Simulation summary

Compound & Case & Method & Remark & Log10 of the rate constant in cm³ molecule⁻¹ s⁻¹ (100 °C, high-pressure limit) & Log10 of the rate constant in cm³ molecule⁻¹ s⁻¹ (200 °C, high-pressure limit) & Log10 of the rate constant in cm³ molecule⁻¹ s⁻¹ (300 °C, high-pressure limit) & Log10 of the rate constant in cm³ molecule⁻¹ s⁻¹ (400 °C, high-pressure limit) \\
\hline
gas-phase ligand exchange Ti(CH3)2CpCl + Al(CH3)3 → Ti(CH3)3Cp + Al(CH3)2Cl & - & transition-state theory with Eckart tunneling on PBE0-D3(BJ)//ωB97X-D3(BJ) & not checked against measurements; overstated, as the saddle lies below the reactants & -13.3 & -13.1 & -13.5 & -13.7 \\
gas-phase protolysis Pt(CH3)3Cp + N2H4 → Pt(NH2NH)(CH3)3 + CpH & - & transition-state theory with Eckart tunneling on PBE0-D3(BJ)//ωB97X-D3(BJ) & the same calculation in ωB97M-V missed its lab check on rates & -27.9 & -24.8 & -23.1 & -21.9 \\
protonolysis reaction Ga(C$_{2}$H$_{5}$)$_{2}$I(g) + HI(g) → Ga(C$_{2}$H$_{5}$)I$_{2}$(g) + C$_{2}$H$_{6}$(g) & - & transition-state theory with Eckart tunneling on PW6B95-D3(BJ)//ωB97X-D3(BJ) & the same calculation in ωB97M-V missed its lab check on rates & -17.4 & -16.6 & -16.1 & -15.6 \\
gas-phase abstraction Rh(MeCp)(chd) + CH3 → Rh(cyclo[CH2CHCHCHCHCH])(MeCp) + CH4 & chd: 1,3-cyclohexadiene & transition-state theory with Eckart tunneling on r2SCAN-D4//ωB97X-D3(BJ) & not checked against measurements & -14.6 & -14.4 & -14.1 & -14.0 \\
homogeneous gas reaction MoOCl$_{3}$ + N$_{2}$H$_{4}$ → Mo(NH$_{2}$NH)(OH)Cl$_{3}$ (addition route) & - & transition-state theory with Eckart tunneling on ωB97M-V//ωB97X-D3(BJ) & not checked against measurements; may be far slower at low pressure; the pair may be trapped as a complex & -21.9 & -20.7 & -19.8 & -19.2 \\
the gas-phase oxidative addition Rh(Me-amd)(CO)2 + GeH4 → RhH(Me-amd)(GeH3)(CO)2 & Me-amd: N,N'-dimethylacetamidinate & transition-state theory with Eckart tunneling on r2SCAN-D4//ωB97X-D3(BJ) & the same calculation in ωB97M-V missed its lab check on rates; may be far slower at low pressure & -18.8 & -17.7 & -17.0 & -16.4 \\
ligand-exchange reaction SiH(CH$_{3}$)$_{2}$(N(CH$_{3}$)$_{2}$) + SiH$_{4}$ → SiH$_{2}$(CH$_{3}$)(N(CH$_{3}$)$_{2}$) + SiH$_{3}$CH$_{3}$ in the gas phase & - & transition-state theory with Eckart tunneling on PW6B95-D3(BJ)//ωB97X-D3(BJ) & not checked against measurements & -49.2 & -41.9 & -37.1 & -33.7 \\
protonolysis reaction TaH$_{2}$(CH$_{3}$O)$_{3}$(g) + H$_{2}$(g) → TaH$_{3}$(CH$_{3}$O)$_{2}$(g) + CH$_{3}$OH(g) & - & transition-state theory with Eckart tunneling on r2SCAN-D4//ωB97X-D3(BJ) & the same calculation in ωB97M-V missed its lab check on rates & -28.5 & -24.8 & -22.6 & -21.1 \\